DFT results

According to r2SCAN, FeAl₃Si₂ in No. 108 has a compression modulus of 127 GPa.
According to r2SCAN, Y3Au2Zn9 in Immm has an energy width ΔE of the hyperbolic window of 0.00 eV and a mean imaginary part of the interband dielectric function from 800 to 2500 nm of 49.
According to r2SCAN+rVV10, Rb2Ac2HfS6 in C2/m has an electron density-of-states effective mass of 0.85 m₀, a NC (300 K) of 2e+19 cm^-3, an energy separation to the next conduction band of 0.26 eV, a hole eff. mass of 3.9 m₀, a hole density-of-states effective mass of 6.9 m₀ and an effective density of states in the valence band at 300 K of 4.5e+20 cm^-3.
At the r2SCAN+rVV10 level, BaCaZnAs₂ in No. 36 shows an effective mass of electrons of 0.33 m₀.
According to HSE06, Mg₃HgTe₄ in No. 215 has a theoretical VBM–CBM gap of 1.99 eV.
According to r2SCAN+U, titanium sesquioxide in No. 9 has a largest magnetic moment from the spin density integrated over an atomic sphere of 0.67 μB, an average spin splitting within 1 eV below the valence band maximum of 0.041 eV and an average spin splitting in the lowest 1 eV of unoccupied states of 0.040 eV.
According to r2SCAN shifted to the HSE06 gap, LuCuS₂ in No. 62 has a refractive index extrapolated to infinite wavelength of 2.60, an ε∞ of 6.74, an optical constant n at 589 nm of 2.78, a long-wavelength birefringence of 0.115, an optical anisotropy Δn (589 nm) of 0.164 and an Abbe no. of 10.
At the r2SCAN+rVV10 level, PbUF7 in P-1 shows a Pb 6s orbital occupancy per atom of 1.9, a lead 6s band centre (filled states only, valence band top at zero) of -5.50 eV, a Pb 6p orbital occupancy per atom of 0.6, a lead 6p band centre (filled states only, valence band top at zero) of -4.38 eV, a U 6d orbital occupancy per atom of 1.3 and a uranium 6d band centre (filled states only, valence band top at zero) of -5.35 eV.
According to r2SCAN, Sr₂AuO₂F in No. 166 has an absolute value of the nuclear quadrupole coupling constant of oxygen of 7.06 MHz, a frequency of the uppermost O NQR line of 2.12 MHz, a principal EFG component Vzz at the F site of -1.96 ×10²¹ V/m² and an EFG asymmetry parameter η at the F site of 0.00.
At the r2SCAN level, ScPd₃Cu₂ in No. 65 shows a DOS at EF of 0.38 per eV per atom.
At the r2SCAN+U+rVV10 level, NaCuPuCl6 in P-31c shows a mean Bader atomic volume of sodium of 9.2 Å3, a mean Bader atomic volume of copper of 12.1 Å3, a mean Bader atomic volume of plutonium of 18.1 Å3 and a mean Bader atomic volume of chlorine of 30.4 Å3.
According to r2SCAN, Sc₂Co₅GaSi₂ in No. 127 has a Ga 4p orbital occupancy per atom of 2.6, a Ga 4p-band center vs. EF (occupied states) of -3.44 eV, a Si 3p orbital occupancy per atom of 3.0 and a Si 3p-band center vs. EF (occupied states) of -4.44 eV.
At the GW (G0W0 from r2SCAN) level, strontium monofluorophosphate in No. 14 shows a theoretical VBM–CBM gap of 9.15 eV.
At the r2SCAN level, La₃Rh₉B₂As in No. 164 shows a principal EFG component Vzz at the B site of 0.00 ×10²¹ V/m², a principal EFG component Vzz at the As site of -0.49 ×10²¹ V/m², an EFG asymmetry parameter η at the As site of 0.00, an absolute value of the nuclear quadrupole coupling constant of arsenic of 3.70 MHz and a frequency of the uppermost As NQR line of 1.85 MHz.
According to r2SCAN+rVV10 shifted to the HSE06 gap, C₁₄H₉F₅N₂O₂ in No. 4 has an index of refraction at 589 nm approximately perpendicular to the bc-plane of 1.62, a refractive index n along [010] at λ = 589 nm of 1.81 and a n at 589 nm along the indicatrix axis 9° from the crystallographic c axis of 1.90.
According to r2SCAN+rVV10, Ta3Te4Se2 in P3m1 has a density of states at the Fermi level with spin-orbit coupling of 0.70 per eV per atom.